Zr4Co2In5 (P2/m); r2SCAN, with independent particles; 365 nm k value of the film: 3.05; film n at 365 nm: 2.87
Fe2Co3Ge (P-3m1); r2SCAN, with independent particles; 365 nm k value of the film: 3.07; film n at 365 nm: 2.53
SnTe2 (tin ditelluride) (P-3m1); r2SCAN, with independent particles; 365 nm k value of the film: 2.88; film n at 365 nm: 1.61
Ti3Rh2In3 (P-62m); r2SCAN, with independent particles; 365 nm k value of the film: 2.80; film n at 365 nm: 3.11
MgCr2Se4 (Fd-3m); r2SCAN with the gap of HSE06, with independent particles; 365 nm k value of the film: 1.31; film n at 365 nm: 3.02
Ca3Zr2O7 (Cmcm); r2SCAN with the gap of HSE06, with independent particles; 365 nm k value of the film: 0.00; film n at 365 nm: 2.04
monoclinic lanthanum oxyorthosilicate; r2SCAN with the gap of HSE06, with independent particles; 365 nm k value of the film: 0.00; film n at 365 nm: 1.92
GaSb (gallium antimonide); r2SCAN+rVV10 with the gap of HSE06, with independent particles; 365 nm k value of the film: 1.78; film n at 365 nm: 3.96
ZrTe5 (zirconium pentatelluride) (Cmcm); r2SCAN, with independent particles; 365 nm k value of the film: 1.91; film n at 365 nm: 2.70
ZnNi9O10 (P-1); r2SCAN+U with the gap of HSE06, with independent particles; 365 nm k value of the film: 0.00; film n at 365 nm: 2.38
Ba3Cu4As4 (Immm); r2SCAN, with independent particles; 365 nm k value of the film: 2.31; film n at 365 nm: 2.77
HoFe2B2 (I4/mmm); r2SCAN, with independent particles; 365 nm k value of the film: 2.40; film n at 365 nm: 2.54
ZrNb2C2 (Immm); r2SCAN, with independent particles; 365 nm k value of the film: 2.06; film n at 365 nm: 2.79
CuMnO2 (C2/m); r2SCAN+U with the gap of HSE06, with independent particles; 365 nm k value of the film: 0.58; film n at 365 nm: 2.61
AcHg2In (Cmcm); r2SCAN+rVV10, with independent particles; 365 nm k value of the film: 2.60; film n at 365 nm: 1.77
perovskite CaNbO3; r2SCAN, with independent particles; 365 nm k value of the film: 0.19; film n at 365 nm: 1.99
Pr4BiTe3 (I4/mmm); r2SCAN, with independent particles; 365 nm k value of the film: 1.28; film n at 365 nm: 2.65
Ca2FeIrO6 (P21/c); r2SCAN with the gap of HSE06, with independent particles; 365 nm k value of the film: 1.02; film n at 365 nm: 2.32
spinel cadmium chromium selenide (Fd-3m); r2SCAN with the gap of HSE06, with independent particles; 365 nm k value of the film: 1.38; film n at 365 nm: 3.21
Fe2TiO5 (ferric titanate) (Cmcm); r2SCAN+U with the gap of HSE06, with independent particles; 365 nm k value of the film: 0.00; film n at 365 nm: 2.65
VSe (vanadium monoselenide) (P6_3/mmc); r2SCAN with the gap of HSE06, with independent particles; 365 nm k value of the film: 1.06; film n at 365 nm: 3.79
Ti4SiN3 (P63/mmc); r2SCAN, with independent particles; 365 nm k value of the film: 1.81; film n at 365 nm: 1.82
CaV2O4 (P2_1/c); r2SCAN+U with the gap of HSE06, with independent particles; 365 nm k value of the film: 0.28; film n at 365 nm: 2.22
ErNi2P2 (I4/mmm); r2SCAN+rVV10, with independent particles; 365 nm k value of the film: 2.20; film n at 365 nm: 2.61